First-principles data

* Rh2CoSi (I4/mmm): DFT (PBEsol) average DOS within approximately ±0.2 eV of the Fermi level 0.975 states/eV per atom, Fermi-surface average of vF 2.684 10⁵ m/s, spin polarisation near the Fermi level -37.02 %, highest spin moment of any atom 1.578 Bohr magnetons, magnetocrystalline anisotropy energy (positive for an easy axis) -0.174 meV/atom, magneto-crystalline anisotropy energy (MAE) per volume (positive values favour an easy axis) -2.272 MJ/m³
* Ti5Ir (P4/mmm): HSE06 hybrid DFT average DOS within approximately ±0.2 eV of the Fermi level 0.760 states/eV per atom
* Y4PtAl3 (Pmm2): DFT (PBEsol) average DOS within approximately ±0.2 eV of the Fermi level 0.835 states/eV per atom
* aluminum tin nitride (Al₂SnN) (P6₃/mmc, No. 194): r2SCAN meta-GGA average DOS within approximately ±0.2 eV of the Fermi level 0.250 states/eV per atom
* chromium magnesium gold nitride (CrMg₂AuN) (P4/mmm, No. 123): DFT-LDA (remark: not the ground state) average DOS within approximately ±0.2 eV of the Fermi level 0.575 states/eV per atom, spin polarisation near the Fermi level -7.79 %, highest spin moment of any atom 2.381 Bohr magnetons
* LaPd6Sb (P4/mmm): OFR2 average DOS within approximately ±0.2 eV of the Fermi level 0.315 states/eV per atom
* GaInNSb (Pmmm, No. 47): HSE06 hybrid DFT average DOS within approximately ±0.2 eV of the Fermi level 0.392 states/eV per atom, Fermi-surface average of vF 9.393 10⁵ m/s
* YPt3B2 (P6/mmm): DFT (PBEsol) average DOS within approximately ±0.2 eV of the Fermi level 0.585 states/eV per atom, G_Hill 97.73 GPa, Young's modulus (Voigt–Reuss–Hill average) 256.7 GPa, second-order elastic constant C11 365.2 GPa, second-order elastic constant C12 167.0 GPa, second-order elastic constant C13 162.7 GPa
* tin cadmium oxide (Sn₃CdO₄) (Amm2, No. 38): r2SCAN meta-GGA average DOS within approximately ±0.2 eV of the Fermi level 0.030 states/eV per atom
* Pt4SiGe3 (R3m), on the lattice of Sn4SiGe3: MS1 (remark: doubtful: a control may not isolate what it is meant to, or may not be quite as described) average DOS within approximately ±0.2 eV of the Fermi level 0.297 states/eV per atom
* ordered Ta₀.₅Nb₀.₅Rh₃ (P4/mmm, No. 123): r2SCAN meta-GGA average DOS within approximately ±0.2 eV of the Fermi level 0.490 states/eV per atom
* VFeCoAg (Pmmm): r2SCAN meta-GGA (remark: doubtful: it relaxed to a cell whose proportions differ from the given one's by over 8%) average DOS within approximately ±0.2 eV of the Fermi level 0.647 states/eV per atom, Fermi-surface average of vF 3.618 10⁵ m/s, spin polarisation near the Fermi level -12.77 %, highest spin moment of any atom 2.824 Bohr magnetons, mL (most magnetic element) 0.054 Bohr magnetons
* Nb2ZrSeTe5 (P3m1): rev-vdW-DF2 average DOS within approximately ±0.2 eV of the Fermi level 0.672 states/eV per atom
* Ge₃S₂Te₄ (P3m1, No. 156): HSE06+D3(BJ) average DOS within approximately ±0.2 eV of the Fermi level 0.482 states/eV per atom
* intermetallic MoMnFeZn (F4̄3m, No. 216), -3% biaxial strain in the (001) plane: MS2 (remark: doubtful) average DOS within approximately ±0.2 eV of the Fermi level 0.680 states/eV per atom, Fermi-surface average of vF 2.088 10⁵ m/s, spin polarisation near the Fermi level -8.49 %, highest spin moment of any atom 3.044 Bohr magnetons, strain energy 1.612 meV/atom, mean in-plane stress σ∥ (positive = tensile) 0.331 GPa
* intermetallic Ag₆Pd (R3̄, No. 148): r2SCAN meta-GGA average DOS within approximately ±0.2 eV of the Fermi level 0.269 states/eV per atom, G_Hill 32.10 GPa, Young's modulus (Voigt–Reuss–Hill average) 87.97 GPa, second-order elastic constant C11 169.2 GPa, second-order elastic constant C12 91.55 GPa, second-order elastic constant C13 79.63 GPa